At the DFT-HSE06 level, a Pt(Ti) center in tetragonal strontium titanate (charge +1, spin 1/2, about C1 symmetry, nucleus: O with 1 Pt at 1.93 Å, 1 Ti at 2.07 Å and 2 Sr at 2.65 to 2.68 Å, 1.93 Å from the atom with the most spin) (remark: some of the distortion may be the host's own) shows a principal ¹⁷O hyperfine value (smallest in size) of 11.9 MHz, a principal ¹⁷O hyperfine value (middle in size) of 13.0 MHz, a principal ¹⁷O hyperfine value (largest in size) of -59.4 MHz and a core-polarization part of the isotropic ¹⁷O hyperfine coupling of 19.7 MHz.
At the DFT-HSE06 level, a W(i) center in alpha-alumina (charge +2, spin 1, about S6 symmetry, nucleus: O with 4 Al at 1.86 to 1.97 Å, 4.26 Å from the atom with the most spin, mean of 6 alike) shows a principal ¹⁷O hyperfine value (smallest in size) of -0.34 MHz, a principal ¹⁷O hyperfine value (middle in size) of -0.40 MHz, a principal ¹⁷O hyperfine value (largest in size) of -1.08 MHz and a core-polarization part of the isotropic ¹⁷O hyperfine coupling of 0.09 MHz.
According to DFT-HSE06, a Mn(Ge) center in argutite (germanium dioxide) (charge 0, spin 3/2, about D2h symmetry, nucleus: O with 3 Ge at 1.88 to 1.92 Å, 4.32 Å from the atom with the most spin, mean of 2 alike) has a principal ¹⁷O hyperfine value (smallest in size) of 0.06 MHz, a principal ¹⁷O hyperfine value (middle in size) of 0.11 MHz, a principal ¹⁷O hyperfine value (largest in size) of 0.80 MHz and a core-polarization part of the isotropic ¹⁷O hyperfine coupling of -0.25 MHz.
At the DFT-HSE06 level, a nearest-neighbor Mg(Zn)–Ag(Zn) pair in zinc oxide (charge +1, spin 1, about C1 symmetry, nucleus: O with 3 Zn at 1.96 to 2.01 Å and 1 Ag at 2.08 Å, 2.08 Å from the atom with the most spin) shows a principal ¹⁷O hyperfine value (smallest in size) of -1.66 MHz, a principal ¹⁷O hyperfine value (middle in size) of 4.96 MHz, a principal ¹⁷O hyperfine value (largest in size) of -42.1 MHz and a core-polarization part of the isotropic ¹⁷O hyperfine coupling of 15.3 MHz.
At the DFT-HSE06 level, a nearest-neighbor Y(Hf)–La(Hf) pair in hafnon (hafnium silicate) (charge 0, spin 1, about C1 symmetry, nucleus: O with 1 Si at 1.65 Å and 1 Hf at 2.09 Å, with the most spin) (remark: the defect's images may have set the spin's place) shows a principal ¹⁷O hyperfine value (smallest in size) of 17.9 MHz, a principal ¹⁷O hyperfine value (middle in size) of 18.5 MHz, a principal ¹⁷O hyperfine value (largest in size) of -120 MHz and a core-polarization part of the isotropic ¹⁷O hyperfine coupling of 38.9 MHz.
According to DFT-HSE06, Rh on Mg's site in MgO in Fm-3m (charge +2, spin 1/2, about D4h symmetry, nucleus: O with 6 Mg at 2.05 to 2.13 Å, 4.68 Å from the atom with the most spin, mean of 8 alike) has a principal ¹⁷O hyperfine value (smallest in size) of 0.13 MHz, a principal ¹⁷O hyperfine value (middle in size) of 0.14 MHz, a principal ¹⁷O hyperfine value (largest in size) of -1.03 MHz and a core-polarization part of the isotropic ¹⁷O hyperfine coupling of 0.23 MHz.
According to DFT-HSE06, Ga on Si's site next to Ge on Si's site in alpha-quartz SiO2 in P3221 (charge +1, spin 1, about C1 symmetry, nucleus: O with 2 Si at 1.59 to 1.64 Å, 4.09 Å from the atom with the most spin) has a principal ¹⁷O hyperfine value (smallest in size) of 2.12 MHz, a principal ¹⁷O hyperfine value (middle in size) of 2.17 MHz, a principal ¹⁷O hyperfine value (largest in size) of -23.2 MHz and a core-polarization part of the isotropic ¹⁷O hyperfine coupling of 6.93 MHz.
According to DFT-HSE06, N on O's site next to Si on Y's site in cubic Y2O3 in Ia-3 (charge -1, spin 1/2, on the Y site with 6 O at a mean 2.28 Å, about C1 symmetry, nucleus: O with 4 Y at 2.22 to 2.38 Å, 2.38 Å from the atom with the most spin) (remark: this charge is never the stable one) has a principal ¹⁷O hyperfine value (smallest in size) of -14.2 MHz, a principal ¹⁷O hyperfine value (middle in size) of -14.7 MHz, a principal ¹⁷O hyperfine value (largest in size) of -23.8 MHz and a core-polarization part of the isotropic ¹⁷O hyperfine coupling of 1.97 MHz.
At the DFT-HSE06 level, a nearest-neighbor Nb(Hf)–Al(Hf) pair in monoclinic hafnium oxide (charge -1, spin 1/2, about C1 symmetry, nucleus: O with 1 Nb at 2.02 Å and 2 Hf at 2.08 to 2.12 Å, 2.02 Å from the atom with the most spin) shows a principal ¹⁷O hyperfine value (smallest in size) of -3.72 MHz, a principal ¹⁷O hyperfine value (middle in size) of 6.26 MHz, a principal ¹⁷O hyperfine value (largest in size) of 8.81 MHz and a core-polarization part of the isotropic ¹⁷O hyperfine coupling of 0.82 MHz.
At the DFT-HSE06 level, a nearest-neighbor Sc(Hf)–La(Hf) pair in HZO in Pc (polar orthorhombic phase, Hf and Zr in alternate (001) planes, charge -1, spin 1/2, about C1 symmetry, nucleus: O with 1 O at 2.08 Å, 2 Zr at 2.17 to 2.29 Å, 1 Hf at 2.20 Å and 1 Sc at 2.31 Å, 2.08 Å from the atom with the most spin) (remark: this charge is never the stable one) shows a principal ¹⁷O hyperfine value (smallest in size) of -16.5 MHz, a principal ¹⁷O hyperfine value (middle in size) of -17.0 MHz, a principal ¹⁷O hyperfine value (largest in size) of -213 MHz and a core-polarization part of the isotropic ¹⁷O hyperfine coupling of 55.9 MHz.
At the DFT-HSE06 level, a nearest-neighbor Si(Zr)–Nb(Zr) pair in monoclinic zirconia (charge 0, spin 1/2, about C1 symmetry, nucleus: O with 1 Nb at 2.00 Å and 2 Zr at 2.11 to 2.19 Å, 2.0 Å from the atom with the most spin) shows a principal ¹⁷O hyperfine value (smallest in size) of -5.52 MHz, a principal ¹⁷O hyperfine value (middle in size) of 6.70 MHz, a principal ¹⁷O hyperfine value (largest in size) of 9.44 MHz and a core-polarization part of the isotropic ¹⁷O hyperfine coupling of 1.27 MHz.
At the DFT-HSE06 level, N on O's site in bixbyite In2O3 in Ia-3 (charge +2, spin 1/2, about C1 symmetry, nucleus: O with 1 N at 1.39 Å and 2 In at 2.21 to 2.48 Å, 1.39 Å from the atom with the most spin) shows a principal ¹⁷O hyperfine value (smallest in size) of 18.4 MHz, a principal ¹⁷O hyperfine value (middle in size) of 21.9 MHz, a principal ¹⁷O hyperfine value (largest in size) of -120 MHz and a core-polarization part of the isotropic ¹⁷O hyperfine coupling of 38.4 MHz.